## Ti6IrBi [Pm-3], at 3 GPa
PBEsol results
calculated band gap: 0.00 eV

## BeGa2Te4 [I-4], (001) in-plane biaxial strain of +1%
GLLB-SC results
m_e*: 0.48 mₑ

## HgIn2S4 [I-4]
PBEsol+D3 results
bulk elastic modulus: 39 GPa

## Ce2O2S [P-3m1]
optB86b-vdW+U results
maximum site-projected spin moment: 0.975 μ_B

## TaCoGa2 [Cmcm]
r²SCAN results
DOS within ~0.2 eV of E_F: 0.441 states/eV per atom
isotropic shear modulus μ (Hill approximation): 72.10 GPa
modulus of elasticity (Hill average): 191.8 GPa
Poisson's ratio (Hill): 0.330
polycrystalline longitudinal sound velocity: 5.029 km s⁻¹
polycrystalline shear wave velocity: 2.533 km s⁻¹

## RbScSSe [R3m]
SevenNet-l3i5 (machine-learned potential) results
bulk elastic modulus: 43 GPa

## Ti8CoIr [P21/m], shear strain of +1.5% between the [001] and [100] directions
r²SCAN results
⟨d_NN⟩: 2.618 Å
shortest Co–X distance (X in the first shell): 2.569 Å
d_max from Co to its first coordination shell: 2.586 Å

## BaAg2SnSe4 [I-42m]
M06-SX results
calculated lowest direct bandgap: 1.855 eV

## W2MoCo3 [Pmm2], (010) in-plane biaxial strain of +2.4%
HSE06 results
remark: doubtful: the k-mesh, or the interpolation on it, may be too coarse
DOS within ~0.2 eV of E_F: 0.734 states/eV per atom

## Rb2GeSb2 [Ibam]
SevenNet-0+D3(BJ) (machine-learned potential) results
isotropic shear modulus μ (Hill approximation): 6.02 GPa
modulus of elasticity (Hill average): 15.58 GPa
Poisson's ratio (Hill): 0.294
polycrystalline longitudinal sound velocity: 2.242 km s⁻¹
polycrystalline shear wave velocity: 1.211 km s⁻¹
Debye temperature Θ_D from the average sound velocity: 118.3 K

## Co5Si [Cmmm]
PBEsol results
net spin moment: 0.91 Bohr magnetons per atom

## Ba3SSe2 [P-3m1], +2% (11-20) biaxial strain, out-of-plane dimension fixed
PBEsol0 results
calculated lowest direct bandgap: 3.705 eV

## 3C-SiC [F-43m]
RS-DDH results
calculated band gap: 2.36 eV
experiment: band gap 2.3 eV (3C, indirect)

## Ba2InSnAs [P21/m]
r²SCAN results
remark: doubtful: a label or description may not fit the structure that was computed
cell parameter a: 8.306 Å
lattice parameter c: 8.659 Å

## MoAs2 [Cmc21], +1% biaxial strain in the (001) plane
r²SCAN results
DOS within ~0.2 eV of E_F: 0.181 states/eV per atom
energy difference ΔE with respect to the unstrained lattice: 3.035 meV atom⁻¹
mean in-plane normal stress in the tension-positive convention: 2.915 GPa

## Hf6Co4Cu5Au [Amm2]
r²SCAN results
volume: 15.5 Å3/atom